First-principles data

The reaction Ru(dmbd)(CO)3 → Ru(dmbd)(CO)2* + CO (Ru(dmbd)(CO)3 = tricarbonyl(2,3-dimethylbutadiene)ruthenium) at a full inhibitor layer of (dimethylamino)trimethylsilane (bound by SiMe3(NMe2) + H* → SiC3H9* + C2H7N; 2.8 per nm²), less one molecule per cell, on amorphous SiO2 with 4.1 OH per nm² (1.45 nm² cell, gas at 10 Pa) was studied in transition-state theory on HSE06-D3(BJ)//r²SCAN+rVV10 (remark: not checked against measurements; a spectator ligand has slipped on or left its metal; from a constrained structure, not a true saddle; one patch of a glass that a learned potential made; the constraint may raise the top; the slab has a lower form; the true top may be higher; with estimated vibrations), where its log10 of the net rate per site in s⁻¹ at 150 °C, ignoring competing reactions equals -30.3, its log10 of the net rate per site in s⁻¹ at 250 °C, ignoring competing reactions equals -25.2 and its log10 of the net rate per site in s⁻¹ at 350 °C, ignoring competing reactions equals -21.7.